{"formula": "C2GaO6Rb", "sg": "R-3", "xc": "DFT-PBEsol", "shear modulus (Hill average) [GPa]": 29.92, "Young's modulus (Hill average) [GPa]": 77.14, "elastic constant C11 [GPa]": 150.4, "elastic constant C12 [GPa]": 38.80, "elastic constant C13 [GPa]": 36.76}
{"formula": "AsCl4Sb3Te4", "sg": "Cm", "xc": "SCAN+rVV10", "energy of formation [eV/atom]": -0.44}
{"formula": "Pd2ScY", "sg": "Fm-3m", "xc": "PET-OMat-S (machine-learned potential)", "energy of formation [eV/atom]": -0.86}
{"formula": "AuHf2V", "sg": "P4/mmm", "xc": "TPSS", "computed band gap [eV]": 0.00}
{"formula": "AlB3N3Sb", "sg": "Cm", "xc": "DFT (r2SCAN)", "density [g/cm³]": 3.728, "mean distance to the nearest neighbour [Å]": 1.673, "lattice constant a [Å]": 16.05, "lattice constant b [Å]": 2.676, "lattice constant c [Å]": 4.781, "β of the conventional cell [°]": 104.5}
{"formula": "Ag2Cu4La", "sg": "I4/mmm", "xc": "HSEsol+SOC", "density of states within about 0.2 eV of the Fermi level [states/eV per atom]": 0.519}
{"formula": "Fe5Ni", "sg": "P4/mmm", "xc": "WC", "remark": "not the ground state", "density of states within about 0.2 eV of the Fermi level [states/eV per atom]": 0.895, "spin polarisation near the Fermi level [%]": -21.21, "largest spin moment on one atom [μB]": 2.482}
{"formula": "Sc2Se4Sr", "sg": "Fd-3m", "xc": "DFT-PBEsol", "energy of formation [eV/atom]": -1.70}